compound & space group & case & theory & ionization potential [eV] & experimental value \\
\hline
zinc-blende AlAs(1 1 0) & F-43m & 8.0 Å slab & PBE & 5.36 & AlAs (F-43m): ionisation energy = 6 eV \\
ordered In0.5Ga0.5N(11-20) & P3m1 & 6.7 Å slab & PBEsol & 5.54 & - \\